DFT results

Task: estimate the r2SCAN+rVV10 result for the reaction O-Hf(C5H5)(NMe2)2* + H2O2 → O-Hf(C5H5)(NMe2)(OOH)* + HNMe2 (co-reactant's ligand exchange; following O-H* + HfCp(NMe2)3 → O-Hf(C5H5)(NMe2)2* + HNMe2; the grafted Hf is bonded to one O of the surface) on alpha-cristobalite SiO2 (101) surface, single silanol coverage 4.9 /nm² (cell cross-section 1.63 nm² parallel to the surface).
Answer: lower bound on the size of the imaginary frequency along the reaction coordinate at the TS 111 1/cm